- slab model of the orthorhombic Pca21 ZrO<sub>2</sub> (001) surface (free-standing, 6 cation layers), polar axis c, with 1 × (Cl⁻ added on the positive face and H⁺ added on the negative face) per 27 Å² cell: LDA on r2SCAN+rVV10 geometries (remark: not checked against measurements; rough, as the bare film leaves this phase) E<sub>ads</sub> per charge pair put on the faces of the bare film by taking up HCl (negative if favourable) -1.787 eV
- a free-standing (100) film of 6 cation layers cut from antipolar orthorhombic (Pbca) Hf0.5Zr0.5O2, indexed on a 10.0 × 5.2 × 5.1 Å cell, Hf and Zr in alternate planes, with 2 × (O replaced by NH) on each face per 27 Å² cell: PBEsol on r2SCAN+rVV10 geometries (remark: not checked against measurements; the bare film is only metastable) formation energy per NH replacing one O of the pristine slab, using NH<sub>3</sub> and producing H<sub>2</sub>O (negative if favorable) 0.784 eV
- a free-standing (001) film of 4 cation layers cut from polar orthorhombic (Pca21) HfO2, polar axis c, 1×2 cell, with 1 × (O²⁻ added on the positive face and O²⁻ taken off on the negative face) per 52 Å² cell: HSE06 on r2SCAN+rVV10 geometries (remark: not checked against measurements; it may have no barrier to the lower form; rough, as the bare film leaves this phase; only metastable) surface charge-pair formation energy E<sub>f</sub> with respect to the clean film (per pair, negative when favoured) 3.299 eV
- free-standing wurtzite (P6_3mc) ZnO(0001) slab with 6 cation layers, 2×2 cell, with 1 × (NH2⁻ added on the positive face and H⁺ added on the negative face) per 36 Å² cell: PBEsol on r2SCAN+rVV10 geometries (remark: not checked against measurements; unsure, as the film's gap is nearly or fully closed in r2SCAN+rVV10; includes the effect of the field from its faces' net charge; the bare film is only metastable) E<sub>ads</sub> per charge pair put on the faces of the bare film by taking up NH<sub>3</sub> (negative if favourable) -3.106 eV